Simulation summary

When the (001) facet of FeB-type MnB (space group Pnma) (film thickness 6.1 Å) is calculated with GGA-PBEsol, the average distance from each atom to its closest neighbor is 1.913 Å, the film thickness (nucleus to nucleus) is 4.918 Å and the separation of the closest pair of atoms is 1.705 Å.

When the (11-20) surface of GeS (space group R3m) (16.9 Å film) is calculated with GGA-PBEsol, the average distance from each atom to its closest neighbor is 2.446 Å, the film thickness (nucleus to nucleus) is 14.95 Å and the separation of the closest pair of atoms is 2.354 Å.